{"formula": "Ni₂CoRuSi₈", "sg": "#160", "case": "P = 4 GPa", "xc": "PET-MAD-S 1.6 (machine-learned potential)", "volume [Å³ per atom]": 13.0}
{"formula": "NiPtSi₂", "sg": "#99", "case": "uniaxially strained by +3% along [100]", "xc": "PET-OMat-S (machine-learned potential)", "volume [Å³ per atom]": 13.3}
{"formula": "Ge₂Ga₂Se₅", "sg": "#164", "xc": "rev-vdW-DF2", "remark": "doubtful", "lattice constant c [Å]": 15.69}
{"formula": "TiSiC₂", "sg": "#156", "xc": "PET-MAD-S 1.6 (machine-learned potential)", "remark": "without LO-TO splitting", "highest zone-center phonon [cm⁻¹]": 870}
{"formula": "HfTiNi2Si4", "sg": "Pm", "case": "+1% uniaxial strain along [100]", "xc": "MACE-MPA-0 (machine-learned potential)", "energy relative to the unstrained cell [meV/atom]": 0.668, "uniaxial stress, positive in tension [GPa]": 1.516}
{"formula": "WSeTe", "sg": "#156", "xc": "LDA (VWN)", "calculated band gap [eV]": 0.65}
{"formula": "Al₂PBr", "sg": "#160", "xc": "PBE+D3(BJ)", "remark": "doubtful", "static dielectric constant": 18.9}
{"formula": "erniggliite (Tl₂As₂SnS₆)", "case": "(0001) in-plane biaxial strain of +1.2%", "xc": "r2SCAN meta-GGA", "energy relative to the unstrained cell [meV/atom]": 2.506, "mean in-plane stress, positive in tension [GPa]": 1.319}
{"formula": "ordered Sc₀.₅In₀.₅N", "sg": "#123", "case": "uniaxially strained by +3.6% along [110]", "xc": "PET-OMat-S (machine-learned potential)", "lowest optical phonon at the zone centre (negative if imaginary) [cm⁻¹]": -99.28}
{"formula": "ordered Sc₀.₅Ga₀.₅N", "sg": "#166", "xc": "mBJ", "calculated band gap [eV]": 2.45}
{"formula": "GaYN₂", "sg": "#156", "case": "(0001) in-plane biaxial strain of -2.4%", "xc": "GGA-PBE", "mean in-plane stress, positive in tension [GPa]": -4.193}
{"formula": "Sn₂Zn₂C₃", "sg": "#160", "xc": "SevenNet-l3i5 (machine-learned potential)", "lowest optical phonon at the zone centre (negative if imaginary) [cm⁻¹]": -35.86}